When an O atom (bonded to 2 In and 1 Ga; 2.55 Å from the defect) at an O vacancy holding one H (charge -1; as H on metal; the missing O was bonded to 3 In; nearest metals In at 1.7 Å, In at 1.7 Å, In at 2.2 Å, Zn at 3.1 Å and Zn at 3.3 Å) in amorphous InGaZnO4 of low density (4.75 g/cm³) is calculated with r2SCAN (remark: not checked against measurements; a learned potential made the glass; it may ionize in a larger cell; metals trap two of the electrons, and in HSE06 such forms are almost never as stable as charge +1; without the cell's charged background, about 0.2 eV higher per unit of positive charge; with the core hole its sign may differ), the initial-state O 1s binding energy relative to the average for oxygen in the defect-free film is -0.71 eV and the O 1s binding energy shift without final-state effects, relative to the same atom in the absence of the defect is -0.23 eV.
When an O atom (bonded to 1 In and 2 Ga; 3.37 Å from the defect) at an O vacancy holding one H (charge -1; as H on metal; the missing O was bonded to 2 In and 1 Ga; nearest metals Ga at 1.9 Å, In at 2.3 Å, In at 2.5 Å, In at 3.6 Å and Ga at 3.7 Å) in amorphous In-Ga-O with In:Ga = 1:1 is calculated with r2SCAN (remark: not checked against measurements; a learned potential made the glass; it may ionize in a larger cell; metals trap two of the electrons, and in HSE06 such forms are almost never as stable as charge +1; without the cell's charged background, about 0.2 eV higher per unit of positive charge; with the core hole its sign may differ), the initial-state O 1s binding energy relative to the average for oxygen in the defect-free film is 0.37 eV and the O 1s binding energy shift without final-state effects, relative to the same atom in the absence of the defect is 0.01 eV.
When an O atom (bonded to 3 Ga; 2.80 Å from the defect) at an O vacancy holding one H (charge -1; as H on metal; the missing O was bonded to 3 Ga; nearest metals Ga at 1.7 Å, Ga at 1.7 Å, Ga at 2.0 Å, Ga at 3.3 Å and Ga at 3.3 Å) in a-Ga2O3 is calculated with r2SCAN (remark: not checked against measurements; a learned potential made the glass; metals trap two of the electrons; without the cell's charged background, about 0.2 eV higher per unit of positive charge; with the core hole its sign may differ), the initial-state O 1s binding energy relative to the average for oxygen in the defect-free film is -0.10 eV and the O 1s binding energy shift without final-state effects, relative to the same atom in the absence of the defect is -0.28 eV.
When an O atom (bonded to 4 Zn; 3.48 Å from the defect) at an O vacancy holding one H (charge +1; as H on metal; the missing O was bonded to 2 Ga and 1 Zn; nearest metals Ga at 1.9 Å, Ga at 2.0 Å, Zn at 2.6 Å, Zn at 3.0 Å and Zn at 3.4 Å) in amorphous Ga-Zn oxide (Ga:Zn = 1:5) is calculated with r2SCAN (remark: not checked against measurements; a learned potential made the glass; without the cell's charged background, about 0.2 eV higher per unit of positive charge; with the core hole its sign may differ), the initial-state O 1s binding energy relative to the average for oxygen in the defect-free film is 0.48 eV and the O 1s binding energy shift without final-state effects, relative to the same atom in the absence of the defect is 0.10 eV.
We ran r2SCAN on an O atom (neighbours Ga at 1.81 Å (which has 4 O), Zn at 1.93 Å (4 O), Zn at 1.98 Å (5 O); 3.11 Å from the defect) at an O vacancy holding one H (charge -1; as H on metal; the missing O was bonded to 2 Ga and 1 Zn; nearest metals Zn at 1.7 Å, Ga at 1.9 Å, Zn at 2.5 Å, Zn at 3.0 Å and Ga at 3.1 Å) in amorphous Ga-Zn-O with Ga:Zn = 1:1 (remark: not checked against measurements; a learned potential made the glass; metals trap two of the electrons; includes a lasting rearrangement of the glass; without the cell's charged background, about 0.2 eV higher per unit of positive charge; with the core hole its sign may differ) and found that its initial-state O 1s binding energy relative to the average for oxygen in the defect-free film is -0.65 eV and its O 1s binding energy shift without final-state effects, relative to the same atom in the absence of the defect is -1.13 eV.
We ran r2SCAN on an O atom (bonded to 1 In, 1 Ga and 2 Zn; 2.79 Å from the defect) at an O vacancy holding one H (charge +1; as H on metal; the missing O was bonded to 1 In, 1 Ga and 1 Zn; nearest metals Zn at 1.9 Å, In at 2.2 Å, In at 3.0 Å, Zn at 3.1 Å and Zn at 3.1 Å) in amorphous indium gallium zinc oxide with an atomic ratio of In:Ga:Zn = 2:1:3 (remark: not checked against measurements; a learned potential made the glass; includes a lasting rearrangement of the glass; without the cell's charged background, about 0.2 eV higher per unit of positive charge; with the core hole its sign may differ) and found that its initial-state O 1s binding energy relative to the average for oxygen in the defect-free film is 0.48 eV and its O 1s binding energy shift without final-state effects, relative to the same atom in the absence of the defect is 0.15 eV.
We ran r2SCAN on an O atom (bonded to 3 Ga; 3.11 Å from the defect) at an O vacancy holding one H (charge +1; as H on metal; the missing O was bonded to 3 Ga; nearest metals Ga at 1.8 Å, Ga at 2.1 Å, Ga at 2.9 Å, Ga at 3.1 Å and Ga at 3.7 Å) in amorphous Ga-Zn-O with Ga:Zn = 5:1 (remark: not checked against measurements; a learned potential made the glass; includes a lasting rearrangement of the glass; without the cell's charged background, about 0.2 eV higher per unit of positive charge; with the core hole its sign may differ) and found that its initial-state O 1s binding energy relative to the average for oxygen in the defect-free film is 0.50 eV and its O 1s binding energy shift without final-state effects, relative to the same atom in the absence of the defect is 0.53 eV.
We ran r2SCAN on an O atom (bonded to 2 In and 1 Ga; 2.45 Å from the defect) at interstitial H (charge -1; as H on metal; nearest metals In at 1.9 Å, In at 2.3 Å, Ga at 3.0 Å, Ga at 3.1 Å and In at 3.2 Å) in amorphous In-Ga-O with In:Ga = 2:1 (remark: not checked against measurements; a learned potential made the glass; usually not the lowest form at this charge; without the cell's charged background, about 0.2 eV higher per unit of positive charge; with the core hole its sign may differ) and found that its initial-state O 1s binding energy relative to the average for oxygen in the defect-free film is -0.36 eV and its O 1s binding energy shift without final-state effects, relative to the same atom in the absence of the defect is -0.41 eV.
We ran r2SCAN on an O atom (bonded to 1 In and 2 Ga; 3.80 Å from the defect) at an O vacancy (charge +2; the missing O was bonded to 1 In and 2 Ga; nearest metals Ga at 2.2 Å, In at 2.3 Å, Ga at 2.7 Å, Ga at 2.9 Å and Ga at 3.3 Å) in amorphous In-Ga-O with In:Ga = 1:5 (remark: not checked against measurements; a learned potential made the glass; without the cell's charged background, about 0.2 eV higher per unit of positive charge; with the core hole its sign may differ) and found that its initial-state O 1s binding energy relative to the average for oxygen in the defect-free film is -0.26 eV and its O 1s binding energy shift without final-state effects, relative to the same atom in the absence of the defect is 0.19 eV.
When an O atom (bonded to 3 Ga; 3.73 Å from the defect) at interstitial H (charge -1; as a hydroxyl; nearest metals Ga at 2.5 Å, Ga at 2.5 Å, Ga at 2.6 Å, Ga at 3.0 Å and Ga at 3.1 Å) in amorphous Ga-Zn oxide (Ga:Zn = 2:1) is calculated with r2SCAN (remark: not checked against measurements; a learned potential made the glass; metals trap two of the electrons; includes a lasting rearrangement of the glass; without the cell's charged background, about 0.2 eV higher per unit of positive charge; with the core hole its sign may differ), the initial-state O 1s binding energy relative to the average for oxygen in the defect-free film is -0.10 eV and the O 1s binding energy shift without final-state effects, relative to the same atom in the absence of the defect is -0.47 eV.
When an O atom (bonded to 2 Ga and 1 Zn; 3.32 Å from the defect) at two interstitial H from a split H2 (charge 0; as one H on metal and a hydroxyl; the metals nearest to either H are Zn at 1.7 Å, Zn at 1.8 Å, Ga at 2.3 Å, Zn at 2.5 Å and In at 2.7 Å) in amorphous indium gallium zinc oxide with an atomic ratio of In:Ga:Zn = 1:3:6 is calculated with r2SCAN (remark: not checked against measurements; a learned potential made the glass; with the core hole its sign may differ), the initial-state O 1s binding energy relative to the average for oxygen in the defect-free film is 0.49 eV and the O 1s binding energy shift without final-state effects, relative to the same atom in the absence of the defect is -0.04 eV.
We ran r2SCAN on an O atom (bonded to 1 In and 2 Zn; 2.81 Å from the defect) at an O vacancy holding two H (charge +2; as one H on metal and a hydroxyl; the missing O was bonded to 2 In and 1 Zn; nearest metals In at 1.8 Å, Zn at 2.5 Å, Zn at 2.7 Å, In at 2.8 Å and Zn at 3.2 Å) in amorphous indium gallium zinc oxide with an atomic ratio of In:Ga:Zn = 2:1:2 (remark: not checked against measurements; a learned potential made the glass; the structure isn't a minimum in HSE06; includes a lasting rearrangement of the glass; without the cell's charged background, about 0.2 eV higher per unit of positive charge; with the core hole its sign may differ) and found that its initial-state O 1s binding energy relative to the average for oxygen in the defect-free film is 0.31 eV and its O 1s binding energy shift without final-state effects, relative to the same atom in the absence of the defect is 0.07 eV.
When an O atom (bonded to 4 In; 3.10 Å from the defect) at an O vacancy (charge 0; the missing O was bonded to 3 In; nearest metals In at 1.6 Å, In at 1.9 Å, In at 2.1 Å, In at 3.6 Å and In at 3.6 Å) in amorphous In-Zn-O with In:Zn = 5:1 is calculated with r2SCAN (remark: not checked against measurements; a learned potential made the glass; with the core hole its sign may differ), the initial-state O 1s binding energy relative to the average for oxygen in the defect-free film is 0.33 eV and the O 1s binding energy shift without final-state effects, relative to the same atom in the absence of the defect is -0.16 eV.
We ran r2SCAN on an O atom (bonded to 1 In and 3 Zn; 2.95 Å from the defect) at interstitial H (charge +1; as a hydroxyl; nearest metals Zn at 2.5 Å, Zn at 2.5 Å, Zn at 2.7 Å, Zn at 2.7 Å and In at 2.8 Å) in amorphous In-Zn oxide (In:Zn = 1:2) (remark: not checked against measurements; a learned potential made the glass; without the cell's charged background, about 0.2 eV higher per unit of positive charge; with the core hole its sign may differ) and found that its initial-state O 1s binding energy relative to the average for oxygen in the defect-free film is 0.03 eV and its O 1s binding energy shift without final-state effects, relative to the same atom in the absence of the defect is -0.04 eV.
When an O atom (bonded to 1 In, 1 Ga and 1 Zn; 3.96 Å from the defect) at an O vacancy holding one H (charge +1; as H on metal; the missing O was bonded to 3 In; nearest metals In at 2.0 Å, In at 2.1 Å, In at 2.3 Å, Zn at 2.8 Å and Ga at 3.3 Å) in amorphous In-Ga-Zn oxide (In:Ga:Zn = 3:1:1) is calculated with r2SCAN (remark: not checked against measurements; a learned potential made the glass; includes a lasting rearrangement of the glass; without the cell's charged background, about 0.2 eV higher per unit of positive charge; with the core hole its sign may differ), the initial-state O 1s binding energy relative to the average for oxygen in the defect-free film is 0.01 eV and the O 1s binding energy shift without final-state effects, relative to the same atom in the absence of the defect is 0.02 eV.
When an O atom (neighbours In at 2.11 Å (which has 5 O), In at 2.19 Å (6 O), In at 2.31 Å (6 O), In at 2.34 Å (6 O), In at 2.62 Å (6 O); 2.44 Å from the defect) at an O vacancy (charge +2; the missing O was bonded to 3 In; nearest metals In at 2.2 Å, In at 2.3 Å, In at 2.4 Å, In at 3.1 Å and In at 3.2 Å) in amorphous In2O3 is calculated with r2SCAN (remark: not checked against measurements; a learned potential made the glass; without the cell's charged background, about 0.2 eV higher per unit of positive charge; with the core hole its sign may differ), the initial-state O 1s binding energy relative to the average for oxygen in the defect-free film is 0.43 eV and the O 1s binding energy shift without final-state effects, relative to the same atom in the absence of the defect is 0.51 eV.
When an O atom (bonded to 1 In, 1 Ga and 2 Zn; 3.75 Å from the defect) at interstitial H (charge +1; as a hydroxyl; nearest metals Ga at 2.3 Å, Ga at 2.4 Å, Zn at 2.5 Å, Zn at 2.9 Å and Ga at 3.1 Å) in amorphous indium gallium zinc oxide with an atomic ratio of In:Ga:Zn = 1:3:2 is calculated with r2SCAN (remark: not checked against measurements; a learned potential made the glass; includes a lasting rearrangement of the glass; without the cell's charged background, about 0.2 eV higher per unit of positive charge; with the core hole its sign may differ), the initial-state O 1s binding energy relative to the average for oxygen in the defect-free film is 0.36 eV and the O 1s binding energy shift without final-state effects, relative to the same atom in the absence of the defect is 0.02 eV.
When an O atom (bonded to 2 In and 2 Zn; 3.76 Å from the defect) at an O vacancy with one H 4.4 Å away (charge -1; as H on metal; the missing O was bonded to 3 In; the metals nearest to the vacant site are In at 1.5 Å, In at 2.2 Å, Ga at 2.5 Å, In at 2.7 Å and In at 3.5 Å) in amorphous indium gallium zinc oxide with an atomic ratio of In:Ga:Zn = 3:1:2 is calculated with r2SCAN (remark: not checked against measurements; a learned potential made the glass; it may ionize in a larger cell; metals trap two of the electrons, and in HSE06 such forms are almost never as stable as charge +1; includes a lasting rearrangement of the glass; without the cell's charged background, about 0.2 eV higher per unit of positive charge; with the core hole its sign may differ), the initial-state O 1s binding energy relative to the average for oxygen in the defect-free film is -0.11 eV and the O 1s binding energy shift without final-state effects, relative to the same atom in the absence of the defect is 0.04 eV.
When an O atom (bonded to 4 Zn; 2.86 Å from the defect) at interstitial H (charge -1; as a hydroxyl; nearest metals Zn at 2.4 Å, Zn at 2.4 Å, Ga at 2.5 Å, Zn at 2.9 Å and Zn at 3.1 Å) in amorphous Ga-Zn-O with Ga:Zn = 1:2 is calculated with r2SCAN (remark: not checked against measurements; a learned potential made the glass; metals trap two of the electrons, and in HSE06 such forms are almost never as stable as charge +1; includes a lasting rearrangement of the glass; without the cell's charged background, about 0.2 eV higher per unit of positive charge; with the core hole its sign may differ), the initial-state O 1s binding energy relative to the average for oxygen in the defect-free film is -0.16 eV and the O 1s binding energy shift without final-state effects, relative to the same atom in the absence of the defect is 0.14 eV.
When an O atom (bonded to 3 In and 1 Zn; 2.68 Å from the defect) at interstitial H (charge -1; as H on metal; nearest metals In at 1.9 Å, In at 2.1 Å, Zn at 2.7 Å, Zn at 2.9 Å and In at 3.1 Å) in amorphous In-Ga-Zn oxide (In:Ga:Zn = 5:1:6) is calculated with r2SCAN (remark: not checked against measurements; a learned potential made the glass; usually not the lowest form at this charge; without the cell's charged background, about 0.2 eV higher per unit of positive charge; with the core hole its sign may differ), the initial-state O 1s binding energy relative to the average for oxygen in the defect-free film is 0.49 eV and the O 1s binding energy shift without final-state effects, relative to the same atom in the absence of the defect is 0.52 eV.
When an O atom (bonded to 4 Zn; 3.65 Å from the defect) at interstitial H (charge +1; as a hydroxyl; nearest metals Zn at 2.4 Å, Zn at 2.5 Å, Zn at 2.5 Å, In at 2.8 Å and Zn at 2.9 Å) in amorphous In-Zn-O with In:Zn = 2:1 is calculated with r2SCAN (remark: not checked against measurements; a learned potential made the glass; without the cell's charged background, about 0.2 eV higher per unit of positive charge; with the core hole its sign may differ), the initial-state O 1s binding energy relative to the average for oxygen in the defect-free film is 0.16 eV and the O 1s binding energy shift without final-state effects, relative to the same atom in the absence of the defect is 0.12 eV.
When an O atom (bonded to 3 In; 3.16 Å from the defect) at an O vacancy (charge +2; the missing O was bonded to 4 In; nearest metals In at 2.2 Å, In at 2.4 Å, In at 2.5 Å, In at 2.7 Å and In at 3.6 Å) in amorphous In-Ga-Zn oxide (In:Ga:Zn = 4:1:1) is calculated with r2SCAN (remark: not checked against measurements; a learned potential made the glass; without the cell's charged background, about 0.2 eV higher per unit of positive charge; with the core hole its sign may differ), the initial-state O 1s binding energy relative to the average for oxygen in the defect-free film is 0.44 eV and the O 1s binding energy shift without final-state effects, relative to the same atom in the absence of the defect is 0.33 eV.
We ran r2SCAN on an O atom (bonded to 4 In; 2.96 Å from the defect) at an O vacancy (charge +2; the missing O was bonded to 3 In and 1 Ga; nearest metals In at 2.2 Å, Ga at 2.2 Å, In at 2.3 Å, In at 2.5 Å and In at 3.3 Å) in amorphous In-Ga-O with In:Ga = 3:1 (remark: not checked against measurements; a learned potential made the glass; the structure isn't a minimum in HSE06; without the cell's charged background, about 0.2 eV higher per unit of positive charge; with the core hole its sign may differ) and found that its initial-state O 1s binding energy relative to the average for oxygen in the defect-free film is 0.02 eV and its O 1s binding energy shift without final-state effects, relative to the same atom in the absence of the defect is 0.36 eV.
When an O atom (bonded to 3 In and 1 Ga; 2.69 Å from the defect) at an O vacancy holding two H (charge 0; as two H on metals; the missing O was bonded to 1 In and 2 Ga; nearest metals Ga at 2.0 Å, Ga at 2.2 Å, In at 2.3 Å, Ga at 2.8 Å and Ga at 3.5 Å) in amorphous In-Ga-O with In:Ga = 1:2 is calculated with r2SCAN (remark: not checked against measurements; a learned potential made the glass; with the core hole its sign may differ), the initial-state O 1s binding energy relative to the average for oxygen in the defect-free film is -0.32 eV and the O 1s binding energy shift without final-state effects, relative to the same atom in the absence of the defect is -0.10 eV.
When an O atom (bonded to 2 In and 2 Zn; 3.32 Å from the defect) at an O vacancy holding one H (charge +1; as H on metal; the missing O was bonded to 3 In and 1 Zn; nearest metals Zn at 1.9 Å, In at 2.1 Å, In at 2.2 Å, In at 2.8 Å and Zn at 3.0 Å) in amorphous indium gallium zinc oxide with an atomic ratio of In:Ga:Zn = 5:1:3 is calculated with r2SCAN (remark: not checked against measurements; a learned potential made the glass; without the cell's charged background, about 0.2 eV higher per unit of positive charge; with the core hole its sign may differ), the initial-state O 1s binding energy relative to the average for oxygen in the defect-free film is 0.24 eV and the O 1s binding energy shift without final-state effects, relative to the same atom in the absence of the defect is 0.11 eV.
When an O atom (bonded to 4 Zn; 3.36 Å from the defect) at an O vacancy (charge +2; the missing O was bonded to 2 In and 2 Zn; nearest metals Zn at 2.0 Å, In at 2.4 Å, Zn at 2.6 Å, In at 2.9 Å and Zn at 3.3 Å) in amorphous In-Zn oxide (In:Zn = 1:5) is calculated with r2SCAN (remark: not checked against measurements; a learned potential made the glass; without the cell's charged background, about 0.2 eV higher per unit of positive charge; with the core hole its sign may differ), the initial-state O 1s binding energy relative to the average for oxygen in the defect-free film is 0.36 eV and the O 1s binding energy shift without final-state effects, relative to the same atom in the absence of the defect is 0.37 eV.
We ran r2SCAN on an O atom (bonded to 1 In and 3 Zn; 3.07 Å from the defect) at an O vacancy (charge 0; the missing O was bonded to 1 In and 3 Zn; nearest metals Zn at 1.8 Å, Zn at 1.9 Å, In at 2.2 Å, Zn at 2.8 Å and Zn at 3.4 Å) in amorphous In-Zn-O with In:Zn = 1:3 (remark: not checked against measurements; a learned potential made the glass; with the core hole its sign may differ) and found that its initial-state O 1s binding energy relative to the average for oxygen in the defect-free film is -0.06 eV and its O 1s binding energy shift without final-state effects, relative to the same atom in the absence of the defect is 0.16 eV.
When an O atom (bonded to 1 In and 2 Ga; 3.33 Å from the defect) at interstitial H (charge -1; as H on metal; nearest metals Ga at 1.5 Å, Ga at 2.6 Å, Ga at 2.6 Å, In at 2.9 Å and Zn at 3.2 Å) in amorphous indium gallium zinc oxide with an atomic ratio of In:Ga:Zn = 1:4:1 is calculated with r2SCAN (remark: not checked against measurements; a learned potential made the glass; usually not the lowest form at this charge; includes a lasting rearrangement of the glass; without the cell's charged background, about 0.2 eV higher per unit of positive charge; with the core hole its sign may differ), the initial-state O 1s binding energy relative to the average for oxygen in the defect-free film is -0.20 eV and the O 1s binding energy shift without final-state effects, relative to the same atom in the absence of the defect is 0.04 eV.
When an O atom (bonded to 1 In and 3 Zn; 3.68 Å from the defect) at an O vacancy holding one H (charge +1; as H on metal; the missing O was bonded to 1 In and 2 Zn; nearest metals Zn at 1.8 Å, In at 2.1 Å, Zn at 2.4 Å, Zn at 3.4 Å and Zn at 3.5 Å) in amorphous In-Zn-O with In:Zn = 1:1 is calculated with r2SCAN (remark: not checked against measurements; a learned potential made the glass; the structure isn't a minimum in HSE06; without the cell's charged background, about 0.2 eV higher per unit of positive charge; with the core hole its sign may differ), the initial-state O 1s binding energy relative to the average for oxygen in the defect-free film is -0.39 eV and the O 1s binding energy shift without final-state effects, relative to the same atom in the absence of the defect is 0.02 eV.
When an O atom (bonded to 2 Ga and 1 Zn; 2.88 Å from the defect) at an O vacancy holding one H (charge +1; as H on metal; the missing O was bonded to 2 Ga and 1 Zn; nearest metals Ga at 1.8 Å, Zn at 2.2 Å, Ga at 2.9 Å, Zn at 3.1 Å and Zn at 3.2 Å) in amorphous indium gallium zinc oxide with an atomic ratio of In:Ga:Zn = 1:1:2 is calculated with r2SCAN (remark: not checked against measurements; a learned potential made the glass; includes a lasting rearrangement of the glass; without the cell's charged background, about 0.2 eV higher per unit of positive charge; with the core hole its sign may differ), the initial-state O 1s binding energy relative to the average for oxygen in the defect-free film is 0.23 eV and the O 1s binding energy shift without final-state effects, relative to the same atom in the absence of the defect is 0.40 eV.